Simulation summary

gas-phase ligand exchange between TaF₅ and SiH(CH₃)₃ to form TaHF₄ and SiF(CH₃)₃ | PBE0-D3(BJ)//ωB97X-D3(BJ) (remark: not checked against measurements) | reaction enthalpy at 298 K: 19.2 kJ/mol
the reaction Ir(acac)(CO)2(g) → Ir(s) + 3/2 C2H2(g) + 4 CO(g) + 2 H2(g), acac: acetylacetonate | CCSD(T) with measured sublimation enthalpies | reaction enthalpy at 298 K: 5.97 eV
pair of neutral He and Ge atoms in vacuum, most stable electronic state found, E = 0 for the dissociated atoms | scalar-relativistic CCSD(T) (remark: not checked against measurements) | interaction energy (1.3 Å apart): 3.499 eV | interaction energy (1.4 Å apart): 2.376 eV | interaction energy (1.5 Å apart): 1.642 eV | interaction energy (1.6 Å apart): 1.148 eV | interaction energy (1.8 Å apart): 0.568 eV | interaction energy (2 Å apart): 0.274 eV
hexagonal gallium(III) nitride (P6₃mc), hexagonal wurtzite, shear plane (0001), shear direction [11̄00], cell otherwise free to deform | DFT (PBEsol) | true shear stress (at 21% shear strain): 16.0 GPa | true shear stress (at 24.5% shear strain): 17.6 GPa | true shear stress (at 28% shear strain): 18.8 GPa | true shear stress (at 31.5% shear strain): 19.6 GPa | true shear stress (at 33.1% shear strain): 19.7 GPa | true shear stress (at 35% shear strain): 19.5 GPa
gaseous [TiH4]2 | PBE0-D3(BJ) | dipole moment: 4.28 D | HOMO energy: -7.96 eV | theoretical HOMO-LUMO gap: 4.56 eV | zero-point energy: 140.0 kJ/mol | standard entropy at 298 K: 316 J/(mol K) | harmonic wavenumber of the strongest infrared band: 1601 cm-1
gaseous hexachlorodisilane (Si2Cl6), Si atom (bonded to 3 Cl and Si; one of 2 alike), isolated molecular species | r2SCAN on r2SCAN+rVV10 geometries | Bader charge of Si (ground state): 2.23 e | Bader charge of Si (with the core hole, counting its charge): 1.39 e
the reaction SiH2OC(CH3)(CHC(CH3)(O))* → SiHOC(CH3)(CHC(CH3)(O))* + H* on Rh(211) | r2SCAN+rVV10//rev-vdW-DF2 (remark: not checked against measurements; a bond is so stretched that an adsorbate may be little more than its pieces; the slab's lower magnetic state isn't used) | reaction energy (each species adsorbed separately): -0.73 eV
amorphous phase of HfO₂, one H2O molecule | r2SCAN+rVV10 (remark: not checked against measurements; a learned potential made the glass; for the intact gas, which may also react with the glass) | solution energy at the lowest site (from the free gas, negative if bound, median over 5 cells): -0.59 eV | solution energy at the lowest site with zero-point energy (from the free gas, negative if bound, median over 5 cells): -0.46 eV
gas-phase reaction SiH2Cl2 + HF → SiHFCl2 + H2 | PBE0-D3(BJ) | reaction enthalpy at 298 K: -120.5 kJ/mol | reaction entropy at 298 K and 1 bar: -19 J/(mol K)
isolated Ru atom on suspended single-layer h-BN with a V_B defect whose 3 nearest-neighbour atoms are replaced by O, where the adatom comes to rest | r2SCAN+rVV10 (remark: this method missed its lab check) | distance from the sheet's mid-plane: 1.83 Å
amorphous In-Zn oxide (In:Zn = 1:2), Zn atom (neighbours O at 1.92, 1.98 and 2.02 Å; H at 1.60 Å; nearest metal In at 2.85 Å; 1.6 Å from the defect) at interstitial H (charge -1; as H on metal; nearest metals Zn at 1.6 Å, In at 2.3 Å, In at 2.5 Å, Zn at 2.8 Å and In at 3.1 Å) | HSE06 on r2SCAN geometries (remark: such values missed their lab check; a learned potential made the glass; the structure isn't a minimum in HSE06; usually not the lowest form at this charge; includes a lasting rearrangement of the glass) | quadrupole coupling C_Q of ⁶⁷Zn: -18.5 MHz | field-gradient asymmetry η: 0.46
Ir_3 cluster on the clean InP(110) surface, energetically lowest form found, including reactive binding to the surface | rev-vdW-DF2 (remark: the same calculation in r2SCAN+rVV10 missed its lab check; an atom lies within the surface; may include a change of the surface itself; it reacts with the surface, and a lower structure may well be missing) | binding energy per atom against isolated adatoms (positive if bound): 1.50 eV
aqueous conversion of [Al(C4H4O6)(H2O)4]⁺ (octahedral, singlet, ligand bound by 1 alcohol O and 1 carboxyl O, protonated at alcohol O and carboxyl O) to [Al(C4H4O6)(H2O)5]⁺ (octahedral, singlet, ligand bound by 1 carboxyl O, protonated at alcohol O ×2), balanced by liquid water; ligand, in any protonation state: L-tartrate | ωB97M-V/SMD//B3LYP-D4 with no outer waters (remark: not checked against measurements) | standard Gibbs energy change at 25 °C: 19.3 kJ/mol
SrHfO₃ with the perovskite structure, (001) epilayer, biaxial strain -3%, SG I4/mcm, pseudocubic a ≤ b, single domain, T = 0 K, const. strain | DFT-LDA (remark: not checked against measurements; its symmetry isn't settled) | permittivity between fields of ±1 MV/cm (normal to the film): 28.6 | polarization induced by 1 MV/cm (normal to the film): 2.45 μC/cm² | energy density stored at 1 MV/cm (normal to the film): 1.22 J/cm³
hydrogen interstitial in melt-quenched amorphous InGaZnO₄ (270 K/ps), realization no. 8 of the 168-atom cell, electron chemical potential at the CBM, atomic reference ½H₂ | DD-PBE0 (remark: a learned potential made the glass; not checked against measurements) | formation energy at the most stable site (charge +1): -0.52 eV | formation energy at the most stable site (charge -1, counting only the hydride at -1): 0.32 eV
2H-aluminum nitride, Al self-interstitial, charge +2, spin 1/2, about C3v symmetry, nucleus: Al with 4 N at 1.83 to 2.21 Å and 1 Al at 2.41 Å, 2.41 Å from the atom with the most spin, mean of 3 alike | HSE06 hybrid DFT (remark: this charge is never the stable one; the isotropic part lacks core polarization) | isotropic ²⁷Al hyperfine coupling a: -18.0 MHz | axial ²⁷Al hyperfine coupling b (A∥ = a + 2b): 4.57 MHz
bare Cu(111), reaction HfCp(NMe2)3 → C11H22HfN3* + H* (by C-H scission; HfCp(NMe2)3 = (cyclopentadienyl)tris(dimethylamido)hafnium) at a full inhibitor layer of 2,2,6,6-tetramethyl-3,5-heptanedione (enol) (bound by Hthd → C11H19O2* + ½ H2; 1.3 per nm²), 1.48 nm² cell | optB88-vdW//r2SCAN+rVV10 (remark: not checked against measurements; the inhibitors move aside, over an unknown barrier) | transition-state energy (relative to the separated reactants): -0.12 eV | activation barrier (from the adsorbed state): 1.12 eV | shift of the transition-state energy by the inhibitor (inhibited less uninhibited surface, each at its best site): 0.41 eV
hydrogen-terminated 4H-SiC(0001̄) surface, neutral As atom on Si's site, cell area 0.98 nm² | RPBE//r2SCAN+rVV10 (remark: r2SCAN+rVV10 missed its lab check; a state is metallic, and so sensitive to the k-mesh; a structure isn't fully relaxed) | segregation energy from the sixth atomic layer to the second atomic layer (negative if favourable): 0.19 eV
SiI₂/C54-TiSi₂(111) (Si-terminated) | optB88-vdW//rev-vdW-DF2 (remark: the same calculation in rev-vdW-DF2 missed its lab check; some starts fell apart, so it may be short-lived) | adsorption energy (negative if bound): -2.17 eV | formation energy (against HI(g), SiH4(g) and H2(g)): -2.30 eV
isolated Mo adatom on Co(0001) at an A step (square microfacet) | RPBE (remark: the same calculation in r2SCAN+rVV10 missed its lab check on metal adatoms; functionals disagree on its spin) | adsorption energy at the step's foot, from the free atom (negative if bound): -4.232 eV
gaseous Li(Me-amd), name: (N,N'-dimethylacetamidinato)lithium | ωB97M-V//ωB97X-D3(BJ) | change in the cation's energy on relaxing from the neutral's geometry: -0.22 eV
an isolated pair of neutral Ni and Nb atoms, lowest electronic state found, relative to the separate atoms | scalar-relativistic r2SCAN (remark: not checked against measurements) | interaction energy (2 Å apart): -2.259 eV
BPSG with an atomic ratio B:P:Si = 3:2:14 (modeled as Si₂₈B₆P₄O₇₅), reaction B-O + H2O → B-OH + H-O of one molecule with one B-O bond, single site picked for low TS energy, d(B–O) = 1.37 Å, attacked B coordination 3 O, leaving O coordination 1 B + 1 Si, ∠B–O–Si = 123° | r2SCAN+rVV10 (remark: the glass is a bond-switching model) | zero-point correction to the energy of the molecule beside the bond before it reacts (relative to the free gas and the empty glass): 0.12 eV | zero-point correction to the transition-state energy (relative to the free gas and the empty glass): 0.00 eV
[CrO₃Cl]- in aqueous media, tetrahedral shape, 2S + 1 = 1 | B3LYP-D4/C-PCM with no outer waters | zero-point energy: 29.0 kJ/mol | coordination number of Cr: 4